Calculated properties

compound  system  theory  remark  ¹⁷O C_Q [MHz]
a-InGaZnO4 (low density, 5.24 g/cc)  O atom (bonded to 1 In and 2 Ga at 1.85 to 2.09 Å), defect-free quenched configuration #5  LAK on r2SCAN geometries  such values missed their lab check; a learned potential made the glass  4.96